## Ge(111) with a monolayer of H (one on each outermost Ge atom), etch step (*Ge)SiH2F + H2O(g) → *GeH + SiH2F(OH)(g) (H2O breaking the last Si-Ge back bond), lateral cell size: 1.25 nm²
r2SCAN+rVV10 results
new Ge-H bond length in the product: 1.54 Å